Compound  Functional  Remark  Solute–vacancy exchange barrier [eV]  Solute relaxation volume Ω_rel [Å³]  Diffusion activation energy Q_solute [eV]  log10 of the solute diffusion coefficient in cm²/s
antimony in silver at −1.4 GPa and 415 °C  Ours   (LDA)  positive pressure is hydrostatic tension  0.556  7.70  1.71  -14.44